DFT results

formula & symmetry & functional & result \\
\hline
BaMg6Zn2 & P4/mmm & DFT-r2SCAN & average net Bader charge per Ba atom 1.16 e; average net Bader charge per Mg atom 0.42 e; average net Bader charge per Zn atom -1.83 e \\
MgZrZn3 & Cmcm & DFT-r2SCAN & bulk modulus B 86 GPa \\
Sc2Fe3Al & P63/mmc & DFT-r2SCAN & net magnetization 0.00 μ_B/atom \\
Zr6MoRh & I4/mmm & DFT-r2SCAN & plasma frequency 3.95 eV; square root of the mean-square Fermi velocity 3.44 ×10⁵ m/s; ρλ 11.7 ×10⁻¹⁶ Ω m²; ħω_p,min 2.94 eV; largest principal plasma frequency 4.37 eV; resistivity × MFP along the best axis 9.64 ×10⁻¹⁶ Ω m² \\